DFT results

Within optB88-vdW//rev-vdW-DF2, the reaction CH2CHCCH* → CHCHCCH* + H* on Rh(100) (remark: the same calculation in rev-vdW-DF2 missed its lab check) is found to have an activation barrier from the adsorbed reactant of 0.43 eV and an energy of the transition state relative to the gas-phase reactant of -3.49 eV.